At the the mean of r2SCAN and BEEF-vdW level, O/Tc(0001) at +2% strain shows an energy of adsorption of oxygen at 1/4 ML surface coverage of -3.75 eV, a ΔE_ads(O, 1/4 → 1/2 ML) of -3.47 eV and an E(swapped) − E(unswapped) for the top two layers under oxygen of 0.00 eV/atom.
At the r2SCAN (our DFT code) level, oxygen adsorbed on a single atomic layer of cobalt on copper (111) subjected to +3% strain shows an energy of adsorption of oxygen at 1/4 ML surface coverage of -3.40 eV.
At the BEEF-vdW (VASP, free layers: 2, k points: 12, layers: 7) level, O/Ir(111) at +1% strain shows an energy of adsorption of oxygen at 1/4 ML surface coverage of -1.57 eV and a work function shift at 1/4 ML coverage of 0.27 eV.
At the BEEF-vdW (VASP) level, oxygen on a monolayer of Os on Rh on Os(0001) at +4% strain shows an energy of adsorption of oxygen at 1/4 ML surface coverage of -3.01 eV.
According to the mean of r2SCAN and BEEF-vdW, oxygen on a monolayer of Al on Mo on Al(111) at +2% strain has an energy of adsorption of oxygen at 1/4 ML surface coverage of -4.24 eV, a ΔE_ads(O, 1/4 → 1/2 ML) of -4.55 eV, a work function shift at 1/4 ML coverage of -0.07 eV, a ν_⊥(O) at 1/4 ML of 366 1/cm and an E(swapped) − E(unswapped) for the top two layers under oxygen of 0.99 eV/atom.
According to HSE06 (VASP, free layers: 2, layers: 4), atomic oxygen on a Cu monolayer on Rh/Cu(111) at a strain of +2.7% has an energy of adsorption of oxygen at 1/4 ML surface coverage of -1.52 eV, a ΔE_ads(O, 1/4 → 1/2 ML) of -0.02 eV and a work function shift at 1/4 ML coverage of 1.4 eV.
At the r2SCAN (VASP, four layers) level, atomic oxygen on a Rh monolayer on Ir/Rh(111) at a strain of -2.5% shows an energy of adsorption of oxygen at 1/4 ML surface coverage of -2.07 eV and a ν_⊥(O) at 1/4 ML of 525 1/cm.
According to the mean of r2SCAN and BEEF-vdW, O/Fe/Fe/W(110) has an energy of adsorption of oxygen at 1/4 ML surface coverage of -3.43 eV and an E(swapped) − E(unswapped) for the top two layers under oxygen of 0.00 eV/atom.